Simulation summary

- Al$_4$Ga$_3$MgBa$_2$ [No. 115], neutral Al vacancy defect (site 3 of 3), 30 atoms per supercell: DFT (r2SCAN) electronic density of states near the Fermi level (within about 0.4 eV) 0.333 states/eV per atom
- CoZr$_2$S$_4$ [No. 8], P replacing S (site 4 of 4), 12.5% P-doped: DFT (r2SCAN) electronic density of states near the Fermi level (within about 0.4 eV) 0.237 states/eV per atom, near-E$_F$ spin polarization -56.99 %, total spin moment per cell 3.022 Bohr magnetons, max. atomic spin moment m$_s$ 1.698 Bohr magnetons
- W$_2$NCl$_8$ [No. 2]: N12 electronic density of states near the Fermi level (within about 0.4 eV) 0.641 states/eV per atom
- AlPd$_2$Nb [No. 123], Hg replacing Al, 1 of 8 replaced: r2SCAN+SOC (remark: doubtful: the average over energy may be far from the value at the Fermi level itself, and can even change the other way) electronic density of states near the Fermi level (within about 0.4 eV) 0.585 states/eV per atom
- InZnPd$_2$ [No. 225], neutral Pd vacancy defect, 32 atoms per supercell: DFT (r2SCAN) electronic density of states near the Fermi level (within about 0.4 eV) 0.310 states/eV per atom
- Sc$_6$Te$_3$SeS$_2$ [No. 12]: DFT-PBEsol electronic density of states near the Fermi level (within about 0.4 eV) 0.472 states/eV per atom
- Ir$_2$CaGe$_2$ [No. 139], neutral Ca vacancy defect, 25 atoms per supercell: hybrid DFT (HSE06) electronic density of states near the Fermi level (within about 0.4 eV) 0.262 states/eV per atom
- Ir$_3$Ca$_5$O$_{12}$ [No. 189], Mn replacing Ir, 1 of 6 replaced: vdW-DF-cx (remark: doubtful: the cells may be in different spin or electronic states, so their differences needn't come from the stated change) electronic density of states near the Fermi level (within about 0.4 eV) 0.477 states/eV per atom
- Cu2GaAl3 [P-4m2]: BEEF-vdW electronic density of states near the Fermi level (within about 0.4 eV) 0.304 states/eV per atom
- Al$_5$NiLa$_3$ [No. 157], neutral Ni on the Al site (9-fold site), 27 atoms per supercell: DFT (r2SCAN) electronic density of states near the Fermi level (within about 0.4 eV) 0.584 states/eV per atom
- Ni$_3$CoGe$_2$Si$_2$ [No. 38], Pt replacing Co, 1 of 4 replaced: N12 electronic density of states near the Fermi level (within about 0.4 eV) 0.248 states/eV per atom
- Ni2In3 [P-3m1], Li substituting for Ni, 1 in 12: DFT (r2SCAN) electronic density of states near the Fermi level (within about 0.4 eV) 0.327 states/eV per atom
- HfTaNbN3 [P3m1], neutral Hf vacancy (site 2 of 2), 48-atom cell: SOGGA electronic density of states near the Fermi level (within about 0.4 eV) 0.262 states/eV per atom
- Ag$_2$YSi$_2$ [No. 139], neutral Si self-interstitial, 25 atoms per supercell: optB88-vdW electronic density of states near the Fermi level (within about 0.4 eV) 0.250 states/eV per atom
- NiCaGe [No. 129]: optB88-vdW electronic density of states near the Fermi level (within about 0.4 eV) 0.741 states/eV per atom
- Sr3Mn2FeO9 [P3m1], neutral Mn vacancy (site 1 of 2), 45-atom cell: DFT-PBEsol electronic density of states near the Fermi level (within about 0.4 eV) 0.348 states/eV per atom, near-E$_F$ spin polarization -26.67 %, total spin moment per cell 6.996 Bohr magnetons, max. atomic spin moment m$_s$ 2.333 Bohr magnetons